Compound & Case & Method & Remark & Result \\
\hline
aqueous oxidation of the Si-P bond of SiH2(OH)-PH2 (a cluster model of phosphorus-doped silicon) by ClO⁻ & 3 further explicit waters, etchant at 1 mol/L, multistep oxidation & r2SCAN-D4/SMD//B3LYP-D4 & this method missed its lab check & Gibbs free energy of the reactant complex relative to the separated reactants at 25 °C 9.8 kJ mol⁻¹; G_rel of the 1st TS (forming Si–O bond, 25 °C, zero at separated reactants) 31.0 kJ mol⁻¹; ΔG(separated reactants → intermediate adduct) at 25 °C 23.3 kJ mol⁻¹; ΔG of TS2 relative to the separated reactants (P–O formation, Si–P and O–Cl cleavage, 25 °C) 16.9 kJ mol⁻¹; Gibbs free energy of the product complex relative to the separated reactants at 25 °C -383.8 kJ mol⁻¹ \\
the aqueous cleavage of the B-O bond of B(OH)2-OSi(OH)3 (a cluster model of borosilicate glass) by water & 4 further explicit waters, in pure water, associative path & PBE0-D3(BJ)/SMD//B3LYP-D4 & this method missed its lab check & Gibbs free energy of the reactant complex relative to the separated reactants at 25 °C 4.4 kJ mol⁻¹; G_rel of the 1st TS (forming B–O bond, 25 °C, zero at separated reactants) 37.3 kJ mol⁻¹; free-energy difference at 25 °C (first intermediate, an adduct, minus separated reactants) 26.3 kJ mol⁻¹; Gibbs energy ΔG of the 2nd intermediate (addition complex) relative to the infinitely separated reactants at 25 °C 43.5 kJ mol⁻¹; Gibbs energy ΔG at 25 °C of the third TS referenced to the separated reactants (B–O bond rupture accompanied by 2 hydrogen transfers) 49.5 kJ mol⁻¹; Gibbs free energy of the product complex relative to the separated reactants at 25 °C 8.2 kJ mol⁻¹ \\
Ge-H bond cleavage of cluster Ge(SiH3)3-H (SiGe model) by OH⁻(aq) with N(CH3)4⁺(aq) & 3 further explicit waters, etchant at 1 mol/L, its parts already together, direct path with no adduct & ωB97M-V/C-PCM//B3LYP-D4 & this method missed its lab check & Gibbs free energy of the reactant complex relative to the separated reactants at 25 °C 42.4 kJ mol⁻¹; G_rel of the intermediate after bond scission and attachment of a new group to the center (25 °C, reference: separated reactants) 113.9 kJ mol⁻¹; Gibbs free energy of the product complex relative to the separated reactants at 25 °C 19.8 kJ mol⁻¹ \\
aqueous cleavage of the Si-N bond of Si(OSiH3)(NH2)2-NHSiH3 (a cluster model of silicon oxynitride) by HO2⁻ (keeping its O-O bond) & 3 further explicit waters, etchant at 1 mol/L, associative path & r2SCAN-D4/SMD//B3LYP-D4 & this method missed its lab check & Gibbs free energy of the reactant complex relative to the separated reactants at 25 °C 6.7 kJ mol⁻¹; G_rel of the 1st TS (forming Si–O bond, 25 °C, zero at separated reactants) 31.6 kJ mol⁻¹; free-energy difference at 25 °C (first intermediate, an adduct, minus separated reactants) 5.5 kJ mol⁻¹; Gibbs energy ΔG of the 2nd intermediate (addition complex) relative to the infinitely separated reactants at 25 °C 32.1 kJ mol⁻¹; relative Gibbs energy of TS3 (Si-N scission, 25 °C, separated reactants = 0) 37.4 kJ mol⁻¹; Gibbs free energy of the product complex relative to the separated reactants at 25 °C -12.0 kJ mol⁻¹ \\
the aqueous cleavage of the Si-O bond of Si(OSiH3)(OH)2-OSiH3 (a cluster model of SiO2) by acid hydrolysis with H3O⁺ & 6 further explicit waters, etchant at 1 mol/L, associative path & LC-ωPBE-D3(BJ)/SMD//B3LYP-D4 & this method missed its lab check; probably too high, as the hydronium must stay beside the bond & Gibbs free energy of the reactant complex relative to the separated reactants at 25 °C 21.8 kJ mol⁻¹; free-energy difference at 25 °C (first intermediate, an adduct, minus separated reactants) 70.1 kJ mol⁻¹; relative Gibbs energy of TS2 (hydrogen transfer, 25 °C, separated reactants as zero) 79.6 kJ mol⁻¹; Gibbs energy ΔG of the 2nd intermediate (addition complex) relative to the infinitely separated reactants at 25 °C 79.7 kJ mol⁻¹; Gibbs free energy of the product complex relative to the separated reactants at 25 °C 38.3 kJ mol⁻¹ \\
Si–Si bond rupture in aqueous medium with OH⁻ as the etching species (silicon represented by the cluster Si(SiH3)(OH)2–SiH3) & 4 further explicit waters, etchant at 1 mol/L, associative path & ωB97M-V/SMD//B3LYP-D4 & this method missed its lab check & Gibbs free energy of the reactant complex relative to the separated reactants at 25 °C -21.1 kJ mol⁻¹; G_rel of the 1st TS (forming Si–O bond, 25 °C, zero at separated reactants) 31.9 kJ mol⁻¹; free-energy difference at 25 °C (first intermediate, an adduct, minus separated reactants) 9.3 kJ mol⁻¹; second-intermediate free energy referenced to the free reactants (bond broken, entering group bonded to the centre, 25 °C) -20.9 kJ mol⁻¹; ΔG(separated reactants → H-transfer TS3) at 25 °C -14.1 kJ mol⁻¹; Gibbs free energy of the product complex relative to the separated reactants at 25 °C -127.1 kJ mol⁻¹ \\
F⁻ attack, with NH4⁺, on the Si-Si bond of SiF2-Si in water, at an edge site of a ten-atom Si cluster capped with H that models a Si(100) surface & 3 further explicit waters, etchant at 1 mol/L, its parts already together, associative path & PBE0-D3(BJ)/SMD//B3LYP-D4 & this method missed its lab check & Gibbs free energy of the reactant complex relative to the separated reactants at 25 °C 24.0 kJ mol⁻¹; G_rel of the 1st TS (forming Si–F bond, 25 °C, zero at separated reactants) 29.9 kJ mol⁻¹; free-energy difference at 25 °C (first intermediate, an adduct, minus separated reactants) -1.5 kJ mol⁻¹; second-intermediate free energy referenced to the free reactants (bond broken, entering group bonded to the centre, 25 °C) 48.5 kJ mol⁻¹; ΔG(INT3) vs. separated reactants (bond broken, new group on the center, 25 °C) 38.1 kJ mol⁻¹; ΔG(TS4) vs. separated reactants (H transfer, 25 °C) 40.9 kJ mol⁻¹ \\
Si–N bond cleavage in Si(NH2)2(OH)-N(SiH3)2 (a silicon nitride cluster model) by OH⁻ with N(CH3)4⁺ in aqueous solution & 3 further explicit waters, etchant at 1 mol/L, its parts already together, associative path & ωB97M-V/C-PCM//B3LYP-D4 & this method missed its lab check & Gibbs free energy of the reactant complex relative to the separated reactants at 25 °C -4.8 kJ mol⁻¹; ΔG‡(TS1) vs. separated reactants (Si–O formation + H transfer, 25 °C) 54.1 kJ mol⁻¹; ΔG(separated reactants → intermediate adduct) at 25 °C 21.5 kJ mol⁻¹; Gibbs free energy ΔG at 25 °C of the second transition state, in which the Si–N bond breaks and H is transferred, referenced to infinitely separated reactants 46.7 kJ mol⁻¹; Gibbs free energy of the product complex relative to the separated reactants at 25 °C -30.8 kJ mol⁻¹ \\
the aqueous cleavage of the Si-Si bond of Si(SiH3)F2-SiH3 (a cluster model of silicon) by F⁻ & no further explicit waters, etchant at 1 mol/L, associative path & ωB97M-V/SMD//B3LYP-D4 & this method missed its lab check; with so few waters the separated reactants lie too high, so the etchant seems too reactive & Gibbs free energy of the reactant complex relative to the separated reactants at 25 °C 16.3 kJ mol⁻¹; ΔG(separated reactants → intermediate adduct) at 25 °C -93.5 kJ mol⁻¹; Gibbs free energy of the product complex relative to the separated reactants at 25 °C -32.3 kJ mol⁻¹ \\
reaction of H3PO4 with Si(OH)3–OSi(OH)3 (model compound for SiO2) that cleaves the Si–O linkage in aqueous solution & 4 further explicit waters, etchant at 1 mol/L, associative path & PBE0-D3(BJ)/SMD//B3LYP-D4 & this method missed its lab check & Gibbs free energy of the reactant complex relative to the separated reactants at 25 °C -1.6 kJ mol⁻¹; ΔG‡(TS1) vs. separated reactants (Si–O formation + H transfer, 25 °C) 54.5 kJ mol⁻¹; ΔG(separated reactants → intermediate adduct) at 25 °C 29.8 kJ mol⁻¹; Gibbs free energy of TS2 (Si–O bond cleavage with 4 H transfers) relative to the separated reactants at 25 °C 63.1 kJ mol⁻¹; Gibbs free energy of the product complex relative to the separated reactants at 25 °C 3.5 kJ mol⁻¹ \\
aqueous cleavage of the Si-H bond in SiH(NH2)2-H (cluster model of H-rich nitride or polysilazane) by HF2⁻ & 3 further explicit waters, etchant at 1 mol/L, associative path & PBE0-D3(BJ)/SMD//B3LYP-D4 & this method missed its lab check & Gibbs free energy of the reactant complex relative to the separated reactants at 25 °C 24.6 kJ mol⁻¹; G_rel of the 1st TS (forming Si–F bond, 25 °C, zero at separated reactants) 35.2 kJ mol⁻¹; free-energy difference at 25 °C (first intermediate, an adduct, minus separated reactants) -23.7 kJ mol⁻¹; Gibbs free energy change from the free reactants to the second transition state (formation of the Si–O bond and 2 hydrogen transfers) at 25 °C 34.4 kJ mol⁻¹; Gibbs energy ΔG of the 2nd intermediate (addition complex) relative to the infinitely separated reactants at 25 °C -39.6 kJ mol⁻¹; relative Gibbs energy of TS3 (Si-H scission, 25 °C, separated reactants = 0) 44.9 kJ mol⁻¹ \\
OH⁻-induced splitting of the Si–Si linkage in Si(SiH3)3-SiH3 (a molecular model of silicon) in water with N(CH3)4⁺ present & 3 further explicit waters, etchant at 1 mol/L, its parts already together, associative path & ωB97M-V/C-PCM//B3LYP-D4 & this method missed its lab check & Gibbs free energy of the reactant complex relative to the separated reactants at 25 °C 40.6 kJ mol⁻¹; G_rel of the 1st TS (forming Si–O bond, 25 °C, zero at separated reactants) 41.6 kJ mol⁻¹; free-energy difference at 25 °C (first intermediate, an adduct, minus separated reactants) 32.7 kJ mol⁻¹; ΔG(TS2, Si–Si cleavage) vs. separated reactants at 25 °C 54.9 kJ mol⁻¹; second-intermediate free energy referenced to the free reactants (bond broken, entering group bonded to the centre, 25 °C) 40.1 kJ mol⁻¹; ΔG(separated reactants → H-transfer TS3) at 25 °C 43.5 kJ mol⁻¹ \\
aqueous cleavage of the Si-O bond of Si((CH2)3NH2)(OH)2-OSiH3 (a cluster model of a low-k film or a silane's monolayer) by acid hydrolysis with H3O⁺ & 3 further explicit waters, etchant at 1 mol/L, associative path & ωB97M-V/SMD//B3LYP-D4 & this method missed its lab check & Gibbs free energy of the reactant complex relative to the separated reactants at 25 °C -31.3 kJ mol⁻¹; free-energy difference at 25 °C (first intermediate, an adduct, minus separated reactants) 18.8 kJ mol⁻¹; Gibbs energy ΔG of the 2nd intermediate (addition complex) relative to the infinitely separated reactants at 25 °C 57.8 kJ mol⁻¹; Gibbs free energy of the product complex relative to the separated reactants at 25 °C -13.9 kJ mol⁻¹ \\
reaction of HF with SiH2(GeH3)–GeH3 (model compound for SiGe) that cleaves the Si–Ge linkage in aqueous solution & 2 further explicit waters, etchant at 1 mol/L, associative path & r2SCAN-D4/SMD//B3LYP-D4 & this method missed its lab check & Gibbs free energy of the reactant complex relative to the separated reactants at 25 °C 27.3 kJ mol⁻¹; ΔG(separated reactants → TS1) for Si-F formation with 2 H transfers at 25 °C 100.3 kJ mol⁻¹; ΔG(separated reactants → intermediate adduct) at 25 °C 93.9 kJ mol⁻¹; Gibbs free energy ΔG at 25 °C of the second transition state, in which the Si–Ge bond breaks and H is transferred, referenced to infinitely separated reactants 100.2 kJ mol⁻¹; Gibbs free energy of the product complex relative to the separated reactants at 25 °C -26.1 kJ mol⁻¹ \\
aqueous-phase reaction of F⁻ with the titanium silicate model cluster SiF3–OTi(OH)3 that breaks the Si–O bond & 3 further explicit waters, etchant at 1 mol/L, associative path & PBE0-D3(BJ)/SMD//B3LYP-D4 & this method missed its lab check; includes the metal's uptake of water; the metal may hold too few waters; forms with a further bridge, which can be much lower, were left out & Gibbs free energy of the reactant complex relative to the separated reactants at 25 °C 15.3 kJ mol⁻¹; G_rel of the 1st TS (forming Si–F bond, 25 °C, zero at separated reactants) 26.7 kJ mol⁻¹; free-energy difference at 25 °C (first intermediate, an adduct, minus separated reactants) -22.3 kJ mol⁻¹; Gibbs free energy change ΔG on going from the separated reactants to the second TS (Si–O bond formation) at 25 °C 13.5 kJ mol⁻¹; Gibbs energy ΔG of the 2nd intermediate (addition complex) relative to the infinitely separated reactants at 25 °C -11.8 kJ mol⁻¹; ΔG(separated reactants → H-transfer TS3) at 25 °C -2.3 kJ mol⁻¹ \\
Ge-Si bond breaking by F⁻(aq) in SiGe modeled as a GeH2(SiH3)-SiH3 cluster & 4 further explicit waters, etchant at 1 mol/L, direct path with no adduct & PBE0-D3(BJ)/SMD//B3LYP-D4 & this method missed its lab check & Gibbs free energy of the reactant complex relative to the separated reactants at 25 °C 22.3 kJ mol⁻¹; Gibbs energy of the first transition state relative to the separated reactants (Ge-F forms, Ge-O forms and Ge-Si breaks, 25 °C) 173.8 kJ/mol; G_rel of the intermediate after bond scission and attachment of a new group to the center (25 °C, reference: separated reactants) 168.4 kJ mol⁻¹; Gibbs free energy ΔG at 25 °C of the second transition state, in which the Ge–F bond breaks and H is transferred, referenced to infinitely separated reactants 171.1 kJ mol⁻¹; Gibbs free energy of the product complex relative to the separated reactants at 25 °C 55.0 kJ mol⁻¹ \\